Crystal; Case; Functional; Remark; Result
gas-phase reaction SiH3(NiPr2) + HF → SiH3F + HNiPr2; -; ωB97M(2)//PBE0-D3(BJ); not checked against measurements; reaction enthalpy change, ΔH_rxn (298 K) -86.8 kJ/mol
amorphous mixed oxide of indium, gallium and zinc in the atomic proportions 4:2:3; "In atom (neighbours O at 2.04, 2.18, 2.20, 2.24, 2.31 and 2.31 Å; nearest metal Zn at 3.18 Å; 5.31 Å from the defect) at an O vacancy (charge +1; the missing O was bonded to 1 In, 1 Ga and 1 Zn; nearest metals Ga at 1.9 Å, Zn at 2.3 Å, In at 2.6 Å, Zn at 3.0 Å and In at 3.5 Å)"; HSE06 on r²SCAN geometries; "a learned potential made the glass; it may ionize in a larger cell; this form is never the stable one in HSE06"; "atomic s spin population ρs in the PAW sphere 0.003 electrons; p-electron spin moment of the atom within its PAW sphere 0.002 electrons; d component of the site-projected spin magnetisation (PAW sphere) 0.001 electrons"